NiAu3 (I4/mmm) by PBEsol -> phonon-limited resistivity at 300 K 2.7 μΩ cm